Computed values

We ran B2GP-PLYP-D3(BJ)//ωB97X-D3(BJ) on the gas-phase dissociative ionization e⁻ + nPrNH2 → CH3CH2CH2NH + H⁺ + 2 e⁻ (parent molecule: propylamine) (remark: this method's mean absolute error is over its lab check's limit) and found that its thermochemical threshold Eth(0 K) is 17.68 eV.

When the gas-phase dissociative ionization e⁻ + RhMe2 → RhMe + CH3⁺ + 2 e⁻ is calculated with ωB97M-V//ωB97X-D3(BJ) (remark: not checked against measurements; a ground state's spin is unsure), the thermochemical threshold Eth(0 K) is 12.06 eV.

When the gas-phase dissociative electron attachment e⁻ + RuCl(NH2) → RuCl⁻ + NH2 is calculated with PBE0-D3(BJ)//ωB97X-D3(BJ) (remark: not checked against measurements), the thermochemical threshold Eth(0 K) is 1.73 eV.

We ran PBE0-D3(BJ)//ωB97X-D3(BJ) on dissociative electron attachment to gas-phase SiBr2I2 yielding I⁻ and SiBr2I (remark: not checked against measurements) and found that its thermochemical threshold Eth(0 K) is -0.10 eV.

When the gas-phase ion-pair formation e⁻ + AlMe2(NEt2) → AlMe2⁻ + NEt2⁺ (rearranged) + e⁻ is calculated with B2GP-PLYP-D3(BJ)//ωB97X-D3(BJ) (remark: not checked against measurements), the thermochemical threshold Eth(0 K) is 8.30 eV.

We ran CCSD(T)//ωB97X-D3(BJ) on the gas-phase dissociative ionization e⁻ + WO(OMe) → WO + OCH3⁺ (rearranged) + 2 e⁻ (remark: not checked against measurements; a ground state's spin is unsure) and found that its thermochemical threshold Eth(0 K) is 11.47 eV.

We ran ωB97M-V//ωB97X-D3(BJ) on the gas-phase dissociative ionization e⁻ + MoO2(acac)2 → MoO2(acac)⁺ + acac + 2 e⁻ (acac: acetylacetonato) (remark: not checked against measurements) and found that its thermochemical threshold Eth(0 K) is 10.31 eV.

When the gas-phase dissociative ionization e⁻ + ScHEt2 → ScHEt⁺ + C2H5 + 2 e⁻ is calculated with B2GP-PLYP-D3(BJ)//ωB97X-D3(BJ) (remark: not checked against measurements), the thermochemical threshold Eth(0 K) is 8.76 eV.

When the gas-phase ion-pair formation e⁻ + InMe2Cl → InMe2⁺ + Cl⁻ + e⁻ is calculated with PBE0-D3(BJ)//ωB97X-D3(BJ) (remark: not checked against measurements), the thermochemical threshold Eth(0 K) is 6.57 eV.

When the CClBr2⁺ + I + 2e⁻ channel in electron ionization of gaseous CClBr2I is calculated with B2GP-PLYP-D3(BJ)//ωB97X-D3(BJ) (remark: this method's mean absolute error is over its lab check's limit), the thermochemical threshold Eth(0 K) is 9.48 eV.

When the gas-phase dissociative electron attachment e⁻ + SnMe3(NC4H8) → SnMe3 + NC4H8⁻ (ligand: pyrrolidino) is calculated with ωB97M-V//ωB97X-D3(BJ) (remark: not checked against measurements), the thermochemical threshold Eth(0 K) is 2.20 eV.

When the gas-phase dissociative ionization e⁻ + ZnMe(SiMe3) → Zn(SiMe3) + CH3⁺ + 2 e⁻ is calculated with B2GP-PLYP-D3(BJ)//ωB97X-D3(BJ) (remark: not checked against measurements), the thermochemical threshold Eth(0 K) is 12.66 eV.

When the gas-phase ion-pair formation e⁻ + NHEt → NEt⁺ (rearranged) + H⁻ + e⁻ (parent molecule: ethylaminyl radical) is calculated with B2GP-PLYP-D3(BJ)//ωB97X-D3(BJ) (remark: not checked against measurements), the thermochemical threshold Eth(0 K) is 9.95 eV.

We ran PBE0-D3(BJ)//ωB97X-D3(BJ) on the gas-phase ion-pair dissociation e⁻ + CuCl(NH2) → Cu(NH2)⁺ + Cl⁻ + e⁻ (remark: not checked against measurements; the double hybrid and the other functionals disagree) and found that its thermochemical threshold Eth(0 K) is 7.98 eV.

When dissociative electron attachment to gas-phase CuH yielding H⁻ and Cu is calculated with PBE0-D3(BJ)//ωB97X-D3(BJ) (remark: not checked against measurements), the thermochemical threshold Eth(0 K) is 1.97 eV.

When the gas-phase electron-impact dissociative ionization AlH3(AsH3) + e⁻ → H⁺ + AlH2(AsH3) + 2e⁻ is calculated with r2SCAN-D4//ωB97X-D3(BJ) (remark: not checked against measurements), the thermochemical threshold Eth(0 K) is 16.99 eV.

When the SH⁺ + Nb + 2e⁻ fragmentation channel of gas-phase Nb(SH) under electron ionization is calculated with ωB97M-V//ωB97X-D3(BJ) (remark: not checked against measurements), the thermochemical threshold Eth(0 K) is 13.90 eV.

When the gas-phase EI fragmentation pathway ZrCl3(NSi2H6) + e⁻ → [ZrCl3]⁺ + NSi2H6 + 2e⁻ is calculated with B2GP-PLYP-D3(BJ)//ωB97X-D3(BJ) (remark: not checked against measurements), the thermochemical threshold Eth(0 K) is 12.70 eV.

We ran PBE0-D3(BJ)//ωB97X-D3(BJ) on the gas-phase ion-pair formation e⁻ + CF3CH=CF2 → CF2CHCF2⁺ + F⁻ + e⁻ (parent molecule: 1,1,3,3,3-pentafluoropropene) (remark: not checked against measurements) and found that its thermochemical threshold Eth(0 K) is 9.04 eV.

When SH⁻ formation from Y(SH)3 by gas-phase DEA with loss of neutral Y(SH)2 is calculated with r2SCAN-D4//ωB97X-D3(BJ) (remark: not checked against measurements), the thermochemical threshold Eth(0 K) is 1.90 eV.

We ran PBE0-D3(BJ)//ωB97X-D3(BJ) on the gas-phase ion-pair formation e⁻ + ZrMe(OMe) → Zr(OMe)⁺ + CH3⁻ + e⁻ (remark: not checked against measurements; a ground state's spin is unsure) and found that its thermochemical threshold Eth(0 K) is 8.82 eV.

When dissociative electron attachment to gas-phase TaCl5 yielding Cl⁻ and TaCl4 is calculated with B2GP-PLYP-D3(BJ)//ωB97X-D3(BJ) (remark: not checked against measurements), the thermochemical threshold Eth(0 K) is 0.22 eV.

When the gas-phase dissociative electron attachment e⁻ + HfCp2Me2 → HfCpMe2 + Cp⁻ is calculated with r2SCAN-D4//ωB97X-D3(BJ) (remark: not checked against measurements), the thermochemical threshold Eth(0 K) is 2.57 eV.

When the gas-phase electron-impact dissociative ionization AlCl2(NCO) + e⁻ → Cl⁺ + AlCl(NCO) + 2e⁻ is calculated with CCSD(T)//ωB97X-D3(BJ) (remark: not checked against measurements), the thermochemical threshold Eth(0 K) is 17.94 eV.